{"formula": "trigonal GaAlNBi", "sg": "P3m1, #156", "case": "on the lattice of GaAlNSb", "xc": "OFR2", "DOS within ~0.2 eV of EF [states/eV per atom]": 0.400, "mean magnitude of the group velocity on the Fermi surface [10⁵ m/s]": 5.197}
{"formula": "cubic VBiO₃", "sg": "Pm3̄m, #221", "xc": "r2SCAN", "remark": "not the ground state", "DOS within ~0.2 eV of EF [states/eV per atom]": 0.706, "spin polarisation in the vicinity of the Fermi level [%]": 80.67, "highest spin moment of any atom [μ_B]": 1.407}
{"formula": "tetragonal CuSnBi", "sg": "I4mm, #107", "xc": "HSE06", "DOS within ~0.2 eV of EF [states/eV per atom]": 0.337}
{"formula": "Lu2ZrTaN4", "sg": "P2/m", "case": "on the lattice of Sc2ZrTaN4", "xc": "r2SCAN", "DOS within ~0.2 eV of EF [states/eV per atom]": 0.258}
{"formula": "epsilon-TaN", "sg": "P6̄2m, #189", "case": "+3.6% shear strain between [1-100] and [11-20]", "xc": "PBEsol", "DOS within ~0.2 eV of EF [states/eV per atom]": 0.103, "strain energy [meV per atom]": 7.486, "σ_shear [GPa]": 5.918}
{"formula": "tetragonal V₂MoSi₂", "sg": "P4/mbm, #127", "xc": "PBEsol+SOC", "DOS within ~0.2 eV of EF [states/eV per atom]": 0.880}
{"formula": "rhombohedral Sc₄PdPt₂Ga", "sg": "R3̄m, #166", "case": "-0.75% uniaxial strain along [0001]", "xc": "HISS", "DOS within ~0.2 eV of EF [states/eV per atom]": 0.454}
{"formula": "tetragonal TiRh", "sg": "P4/mmm, #123", "case": "+1.5% shear strain between [100] and [001]", "xc": "HSE06", "DOS within ~0.2 eV of EF [states/eV per atom]": 0.747}
{"formula": "tetragonal Hf₃Ge₂", "sg": "P4/mbm, #127", "case": "at 5 GPa", "xc": "HSE06", "DOS within ~0.2 eV of EF [states/eV per atom]": 0.480}
{"formula": "monoclinic Ge₂SnTe₄", "sg": "C2/m, #12", "xc": "HSE06", "DOS within ~0.2 eV of EF [states/eV per atom]": 0.341}
{"formula": "tetragonal NbTaGe", "sg": "I4/mmm, #139", "xc": "LDA", "DOS within ~0.2 eV of EF [states/eV per atom]": 0.573}
{"formula": "YMnPdGe2", "sg": "I-4m2", "case": "on the lattice of YMnNiGe2", "xc": "PBEsol", "DOS within ~0.2 eV of EF [states/eV per atom]": 0.802, "spin polarisation in the vicinity of the Fermi level [%]": -13.50, "highest spin moment of any atom [μ_B]": 2.824}
{"formula": "CaBi2NbO6", "sg": "R3", "xc": "PBEsol", "DOS within ~0.2 eV of EF [states/eV per atom]": 0.218}
{"formula": "trigonal ScInSi₂", "sg": "P3̄m1, #164", "xc": "r2SCAN+SOC", "DOS within ~0.2 eV of EF [states/eV per atom]": 0.294}
{"formula": "rhombohedral SrAlB₂O₆", "sg": "R3̄, #148", "case": "at 8 GPa", "xc": "r2SCAN", "DOS within ~0.2 eV of EF [states/eV per atom]": 0.766}
{"formula": "trigonal Ni₂Cu₂In₅Bi", "sg": "P3m1, #156", "xc": "r2SCAN", "DOS within ~0.2 eV of EF [states/eV per atom]": 0.361}